With DFT (r2SCAN), we obtain for Nb-site vanadium in B-Nb2O5 a m_loc(V), q = -3, PAW-sphere projection of 1.98 μ_B.